- Cu1 Pt4 [I4/m], (001) in-plane biaxial strain of -0.8%: HSE06 lowest Γ-point phonon frequency excluding acoustic modes (imaginary reported as negative) 104.9 cm⁻¹
- Au1 Ga2 La1 [R-3m]: PET-OMAD-S (machine-learned potential) lowest Γ-point phonon frequency excluding acoustic modes (imaginary reported as negative) 15.92 cm⁻¹
- Cu2 Ge1 Zr1 [Fm-3m]: r2SCAN lowest Γ-point phonon frequency excluding acoustic modes (imaginary reported as negative) 129.2 cm⁻¹
- Ga1 In1 Te3 [Cmc21], +4.5% uniaxial deformation along [100]: LDA lowest Γ-point phonon frequency excluding acoustic modes (imaginary reported as negative) 24.77 cm⁻¹
- Hf2CoN [Cmcm], -2.4% uniaxial strain along [010]: PBEsol lowest Γ-point phonon frequency excluding acoustic modes (imaginary reported as negative) 58.27 cm⁻¹
- In3NP2 [P63mc]: PBEsol lowest Γ-point phonon frequency excluding acoustic modes (imaginary reported as negative) 31.39 cm⁻¹
- Mo2 N1 Zr1 [P4/nmm]: PET-MAD-S 1.6 (machine-learned potential) lowest Γ-point phonon frequency excluding acoustic modes (imaginary reported as negative) 97.16 cm⁻¹
- Cu1 In3 P2 S2 [P-4m2]: PBEsol lowest Γ-point phonon frequency excluding acoustic modes (imaginary reported as negative) 52.19 cm⁻¹, directionally averaged lattice thermal conductivity κL at 300 K 10.23 W/(m·K), lattice contribution to the thermal conductivity normal to the c axis at 300 K 11.31 W/(m·K), lattice thermal conductivity κL along c at 300 K 8.058 W/(m·K), directionally averaged lattice thermal conductivity at 300 K without isotope scattering 10.28 W/(m·K)
- Ag2 Hf1 P2 [P-3m1]: r2SCAN lowest Γ-point phonon frequency excluding acoustic modes (imaginary reported as negative) 62.58 cm⁻¹
- Br1 Cl1 Ge1 [Pnma]: r2SCAN+rVV10 lowest Γ-point phonon frequency excluding acoustic modes (imaginary reported as negative) 32.35 cm⁻¹
- At4 Cl3 F1 Mg4 [I-42m]: HSE06+D3 lowest Γ-point phonon frequency excluding acoustic modes (imaginary reported as negative) -112.4 cm⁻¹
- VPd2 [Immm]: MEAM (force field) lowest Γ-point phonon frequency excluding acoustic modes (imaginary reported as negative) 136.7 cm⁻¹
- HfTaWMo [Pmmm], on the lattice of TiTaWMo: HSE06 lowest Γ-point phonon frequency excluding acoustic modes (imaginary reported as negative) 128.4 cm⁻¹
- Ge3Pb3C2 [Cm]: PET-OMat-S (machine-learned potential) lowest Γ-point phonon frequency excluding acoustic modes (imaginary reported as negative) 44.14 cm⁻¹
- K2 Se4 Tl1 V1 [I-42m], -1% uniaxial deformation along [001]: HSE06 lowest Γ-point phonon frequency excluding acoustic modes (imaginary reported as negative) 41.01 cm⁻¹
- Ti2Pt2Ni2InAl [P-4m2]: HSE06 lowest Γ-point phonon frequency excluding acoustic modes (imaginary reported as negative) 51.84 cm⁻¹